First-principles data

| Formula | Symmetry | Case | Theory | Result |
|---|---|---|---|---|
| GaAl5Sb6 | R3 | - | r2SCAN | lattice constant a 7.532 Å; lattice constant c 21.51 Å |
| InGa4AlN6 | R3 | neutral indium-on-gallium antisite defect (InGa) (site 1 of 2), 24-atom cell, μi = μi(pure element) | r2SCAN | energy of formation 1.34 eV |
| Mg5Ag2Zn | Pbam | - | HISS | D(E) averaged from about 0.4 eV below to about 0.4 eV above EF 0.248 states/eV per atom |
| Mo4Ni3 | P6/mmm | - | HSE06 | D(E) averaged from about 0.4 eV below to about 0.4 eV above EF 0.813 states/eV per atom; elastic stiffness constant C11 306.2 GPa; elastic stiffness constant C12 363.2 GPa; elastic stiffness constant C13 142.7 GPa; elastic stiffness constant C33 549.6 GPa; elastic stiffness constant C44 96.41 GPa |
| Ru5Ni2 | R-3m | (11-20) surface, 6.6 Å film | PET-OMat-S (machine-learned potential) | surface energy γ 2.50 J/m^2 |
| YCuP | - | (11-20) film, about 8 Å thick (on the ordered crystal's own axes), with Au for the outermost Cu | TASK | D(E) averaged from about 0.2 eV below to about 0.2 eV above EF 0.390 states/eV per atom |
| KLuO2 | P63/mmc | (11-20) surface, 5.0 Å film | HSE06 | calculated energy band gap 2.62 eV |
| LaRuZn | - | (10-10) film, thickness ≈ 12 Å, indices referred to the ordered cell, Y substituted for the outermost La | r2SCAN | work function Φ 3.04 eV |